Calculated properties

tetragonal Al$_{3}$PAs$_{2}$ (I$\bar{4}$m2, tetragonal), -1% biaxial strain in the (001) plane by PBEsol → calculated smallest valence-to-conduction band gap at the same k-point 1.710 eV
rhombohedral indium telluride In$_{3}$Te$_{4}$ (R$\bar{3}$m, rhombohedral), -1% biaxial strain in the (0001) plane by r²SCAN+D3(BJ) → lowest zone-center optical phonon frequency (negative if imaginary) 21.35 cm^-1
CdHg2MgTe4 (I-4) by r2SCAN → volumetric mass density 6.219 g/cm³, average nearest-neighbor distance 2.816 angstrom, cell length a 6.535 angstrom, cell parameter along the c axis 13.11 angstrom, mean bond length between the Mg site and its 4 nearest neighbours 2.799 angstrom
rhombohedral ordered MgSe$_{0.5}$Te$_{0.5}$ (R3m, rhombohedral), -3.6% biaxial strain in the (0001) plane by r2SCAN (remark: without LO-TO splitting) → highest-frequency Γ mode without LO–TO splitting 321 cm^-1
NbSi2C3 (I-4m2) by PBEsol → C33 318.9 GPa, C44 79.17 GPa, unscreened plasma energy averaged over polarisation directions 3.326 eV, in-plane Drude plasma frequency 3.753 eV, c-axis Drude plasma frequency 2.241 eV, product of resistivity and electron mean free path, averaged over directions 15.19 10⁻¹⁶ Ω m²
zincblende indium monophosphide (F$\bar{4}$3m, cubic), +3.6% shear strain between [001] and [110] by TM → strain energy per atom 4.320 meV per atom, shearing stress 1.428 GPa
monoclinic barium calcium strontium fluoride Ba$_{2}$CaSr$_{3}$F$_{6}$ (C2/m, monoclinic) by r2SCAN → mean bond length at the Ba site for 6-fold coordination 2.734 angstrom, mean bond length at the Ca site for 6-fold coordination 2.396 angstrom
orthorhombic NbW$_{2}$C$_{2}$Si (Amm2, orthorhombic) by PBEsol → bulk modulus 273 GPa